DFT results

We ran r2SCAN meta-GGA on a defect pair of a F dopant on an O site and an Al dopant on an Y site in cubic Y2O3 [Ia-3, No. 206] (+1 charge state, on the yttrium site with 6 oxygen neighbors between 2.25 and 2.33 Å) (remark: such values missed their lab check, which had only other elements) and found that its initial-state Y 3d binding-energy shift from the perfect crystal (one atom 2.6 Å from the defect's centre) is 0.49 eV, its initial-state Y 3d binding-energy shift from the perfect crystal (one atom 2.7 Å from the defect's centre, the lower in value of 2 sorts there) is 0.54 eV, its initial-state Y 3d binding-energy shift from the perfect crystal (one atom 2.7 Å from the defect's centre, the higher in value of 2 sorts there) is 0.67 eV, its initial-state Y 3d binding-energy shift from the perfect crystal (one atom 4.1 Å from the defect's centre) is 0.54 eV, its initial-state Y 3d binding-energy shift from the perfect crystal (one atom 4.3 Å from the defect's centre) is 0.54 eV and its initial-state Y 3d binding-energy shift from the perfect crystal (one atom 4.7 Å from the defect's centre) is 0.02 eV.